Computed values

| Formula | Space group | System | Functional | Calculated E_g^dir [eV] |
|---|---|---|---|---|
| LiTaOsGe | #216 | on the lattice of LiTaOsSi | SCAN | 1.826 |